Calculations on Zn on Si's site near the interface of amorphous SiO2 on amorphous InGaZnO4 (5.7 Å into the amorphous SiO2 from interface 2, at a site bonded to 4 O, Fermi level at the VBM of amorphous InGaZnO4, against hcp Zn and Si) with HISS (remark: one site in one model; a hybrid's energy for a metal is a doubtful reference; not checked against measurements) yield a defect formation energy in charge state 0 of 9.30 eV and a defect formation energy in charge state -1 of 12.00 eV.
With RPBE//rev-vdW-DF2, we obtain for COOH adsorbed on Ru(10-15) precovered with trimethylenemethane at 2.2 per nm² (1.35 nm² cell, tmm: trimethylenemethane) (remark: the same calculation in rev-vdW-DF2 missed its lab check on clean surfaces; the layer rearranges into a lower form than its reference; the search may have missed a lower arrangement of the layer) a formation energy w.r.t. H2O(g) + CH4(g) + H2(g) of 1.69 eV and a coverage-induced change in adsorption energy from the clean surface (positive if weaker) of 0.20 eV.
Calculations on interstitial O near the interface of SiO2 on the polar faces of 4H-SiC (2.0 Å into the amorphous SiO2 from interface 2, the C face, (000-1), of 4H-SiC against SiO2, bonded to 1 O + 1 Si at charge 0, bonded to 2 Si at charge -2, Fermi level at the VBM of 4H-SiC, against O2 molecules) with HISS (remark: one site in one model; not checked against measurements) yield a defect formation energy in charge state 0 of 1.39 eV.
Calculations on atomic H adsorbed on Al/Co-terminated CoAl(110) precovered with 14.3 Al per nm² (0.91 nm² cell) with RPBE//rev-vdW-DF2 (remark: the same calculation in rev-vdW-DF2 missed its lab check on clean surfaces) yield a formation energy referenced to gas-phase H2 of -0.50 eV and a coverage-induced change in adsorption energy from the clean surface (positive if weaker) of 0.10 eV.
Calculations on a neutral molybdenum vacancy in trimolybdenum silicide (Mo3Si) [Pm-3n, No. 223] with optB86b-vdW on r2SCAN geometries (remark: not checked against measurements) yield a formation energy referenced to bulk Mo of 2.16 eV.
With r2SCAN, we obtain for interstitial germanium near the interface of a HfO2/SiO2 stack on Si0.75Ge0.25(001) strained to the Si lattice (2.3 Å into the amorphous SiO2 from interface 4, the lower (001) face of Si0.75Ge0.25 against SiO2, bonded to 3 O at charge +2, bonded to 1 H + 1 O + 1 Si at charge 0, Fermi level at the VBM of Si0.75Ge0.25, against Ge) (remark: one site in one model; not checked against measurements) a defect formation energy in charge state +2 of 2.83 eV and a defect formation energy in charge state +1 of 2.49 eV.
Calculations on TaCp adsorbed on Si-terminated TaSi2(10-12) precovered with 11.8 Si per nm² (slab area 1.53 × 10⁻¹⁴ cm² per cell) with r2SCAN+rVV10//rev-vdW-DF2 (remark: the same calculation in rev-vdW-DF2 missed its lab check on clean surfaces) yield a formation energy (reference species: Ta(s), CH4(g), H2(g)) of 3.57 eV and a coverage-induced change in adsorption energy from the clean surface (positive if weaker) of -0.46 eV.
Calculations on Al(Me-amd) adsorbed on Al/Cu-terminated θ-CuAl2(101) (Me-amd: N,N'-dimethylacetamidinate) with RPBE//rev-vdW-DF2 (remark: the same calculation in rev-vdW-DF2 missed its lab check) yield a ΔE_form (ref. Al(s), CH4(g), NH3(g), H2(g)) of 4.47 eV.